DFT results

Within r²SCAN+rVV10, the reaction O-H* + ZrCp(NMe2)3 → O-Zr(C5H5)(NMe2)2* + HNMe2 (first ligand exchange) on hydroxylated bixbyite In2O3(111), with 3.4 bridging OH per nm² (1.78 nm² cell) (remark: not checked against measurements) is found to have an energy of adsorption before reaction, with negative values for bound states of -1.71 eV, a ΔE_rxn from the separated reactants to the separated products of -0.91 eV, a best-site reaction energy including product desorption, from separated reactants to separated products (best of the sites found) of -2.00 eV, a reaction energy ΔE, separated reactants → adsorbed products (before desorption) of -1.87 eV and a desorption energy of the gaseous product of 0.96 eV.
Within DD-PBE0 on HSE06 geometries, Hf on Ga's site in zinc-blende GaP (F-43m) (charge -1, spin 1, about C3v symmetry, nucleus: P with 4 Ga at 2.35 to 2.36 Å, 5.98 Å from the atom with the most spin, mean of 6 alike) (remark: the isotropic part lacks core polarization) is found to have an A_iso(³¹P) of 13.3 MHz and a ³¹P anisotropic hyperfine coupling constant b (A∥ = a + 2b) of 0.84 MHz.
Within DFT-HSE06, the complex formed by a F dopant on an O site and a F dopant on an O site in periclase (magnesium oxide) (charge +1, spin 1/2, about D2h symmetry, nucleus: O with 6 Mg at 2.10 Å, 4.77 Å from the atom with the most spin, mean of 2 alike) (remark: this charge is never the stable one) is found to have an a_iso(¹⁷O) of -13.7 MHz, an anisotropic ¹⁷O hyperfine coupling constant b (A∥ = a + 2b) of -0.29 MHz, an electric quadrupole interaction constant eQV_zz/h of O-17 of -0.40 MHz, an EFG asymmetry parameter η of 0.84, an atomic spin population (Voronoi partitioning) of 0.004 electrons and a PAW-sphere s spin population of the atom of 0.001 electrons.
Within rev-vdW-DF2, SiH₄ adsorbed on a Co/Si-terminated CoSi(100) slab already carrying 3.2 Me-amd per nm² (1.56 nm² cell, Me-amd: N,N'-dimethylacetamidinate) (remark: this method missed its lab check on clean surfaces; it may split as it lands; the layer has a lower arrangement that the search missed; the clean surface's cell may differ in width) is found to have a change in adsorbate binding energy from the clean surface (positive = weakened, negative = strengthened) of 0.20 eV.
Within r²SCAN+rVV10//rev-vdW-DF2, SiH₃SiHSiH₃ on tetragonal MoSi₂(112), Si-terminated, precovered with C₆H₆ (1.8 nm⁻²) (1.65 nm² cell) (remark: the same calculation in rev-vdW-DF2 missed its lab check on clean surfaces; the clean surface's cell may differ in width) is found to have a change in adsorbate binding energy from the clean surface (positive = weakened, negative = strengthened) of 0.20 eV.
Within PBEsol on HSE06 geometries, the complex formed by a Hf dopant on an Al site and a Ti dopant on an Al site in wurtzite aluminum nitride (P6₃mc) (charge 0, spin 1, about C1 symmetry, nucleus: Al with 4 N at 1.85 to 1.90 Å, 3.15 Å from the atom with the most spin) is found to have a ²⁷Al quadrupolar coupling constant of 2.54 MHz and an atomic spin population (Voronoi partitioning) of 0.011 electrons.
Within HSE06+D3(BJ)//r²SCAN+rVV10, a 6-atom Zn cluster on monolayer 1T-HfS2 (unreacted with the surface) (remark: the same calculation in r2SCAN+rVV10 missed its lab check; a larger cell may hold a lower, longer shape; the program warned about an electronic state) is found to have an E_upright/heaped − E_flat of 0.43 eV.
Within DFT-r2SCAN, As vacancy close to the In₀.₅Ga₀.₅As(110)/Al₂O₃ interface (3.1 Å into the In0.5Ga0.5As from interface 1, the upper (110) face of In0.5Ga0.5As against Al2O3, at a site bonded to 2 Ga + 2 In) (remark: one site in one model; includes a wider rearrangement of the stack; not converged with the cell's size; the same calculation in HSE06 missed its lab check) is found to have an effective U for charge state +1 of 0.45 eV, an effective U for charge state 0 of 0.53 eV, an effective U for charge state -1 of -0.02 eV and an effective U for charge state -2 of 0.22 eV.